CdTe [F-43m] (in shear on (110) along [1-10], other stresses relaxed) was studied in r2SCAN meta-GGA, where its interatomic distance of the most elongated Cd-Te neighbor pair at 0% applied shear strain equals 2.838 Å, its interatomic distance of the most elongated Cd-Te neighbor pair at 1.4% applied shear strain equals 2.838 Å, its interatomic distance of the most elongated Cd-Te neighbor pair at 3.5% applied shear strain equals 2.838 Å, its interatomic distance of the most elongated Cd-Te neighbor pair at 7% applied shear strain equals 2.838 Å, its interatomic distance of the most elongated Cd-Te neighbor pair at 10.5% applied shear strain equals 2.839 Å and its interatomic distance of the most elongated Cd-Te neighbor pair at 14% applied shear strain equals 2.840 Å.